DFT results

crystal	system	theory	Z*(Ti), mean [e]	Z*(Hf), mean [e]	Z*(Zr), mean [e]	Z*(O), mean [e]
polar orthorhombic (Pca21) Hf0.5Zr0.5O2 with Ti on 12.5% of the cation sites	(111) film at -2% biaxial strain, one quasi-random Hf14Zr14Ti4O64 cell	r²SCAN+rVV10	5.23	5.30	5.38	-2.66